Simulation summary

According to RPBE, diffusion of Cu along the Ru(0001)–TiN(111) coincidence boundary, TiN being Ti-terminated (periodic interface cell with 16:13 surface cells, 13.9° between the lattices, TiN strain 0.3% × 0.3%) (remark: the same calculation in r2SCAN missed its lab check; an idealized interface) has a segregation energy from the energetically most favorable site in bulk ruthenium (negative if exothermic) of -0.58 eV.
According to RPBE, diffusion of Sb along the (11$\bar{2}$1)[1$\bar{1}$00] symmetric tilt GB in hcp Ru (remark: the same calculation in r2SCAN missed its lab check) has a segregation energy from the energetically most favorable site in bulk ruthenium (negative if exothermic) of -0.54 eV.
According to rev-vdW-DF2, C diffusion along the coincidence interface of Ru(0001) with two sheets of graphene (matched at 13:16 surface cells, rotated by 13.9°, graphene strained by -1% and -1%) (remark: the same calculation in r2SCAN missed its lab check; an idealized interface) has a segregation energy from the energetically most favorable site in bulk ruthenium (negative if exothermic) of -0.22 eV.
At the RPBE level, Cu diffusion along the coincidence interface of Ru(0001) with β-Si3N4(0001) (periodic interface cell with 25:3 surface cells, 30° between the lattices, Si$_3$N$_4$ strain 2.6% × 2.6%) (remark: the same calculation in r2SCAN missed its lab check; an idealized interface) shows a segregation energy from the energetically most favorable site in bulk ruthenium (negative if exothermic) of -0.94 eV.
At the RPBE level, Ti diffusion along the coincidence interface of Ru(0001) with Al-terminated α-Al2O3(0001) (matched at 3:1 surface cells, rotated by 30°, Al2O3 strained by -1.6% and -1.6%) (remark: the same calculation in r2SCAN missed its lab check; an idealized interface; the cell's two interfaces act on each other across the thin layer) shows a segregation energy from the energetically most favorable site in bulk ruthenium (negative if exothermic) of -1.27 eV.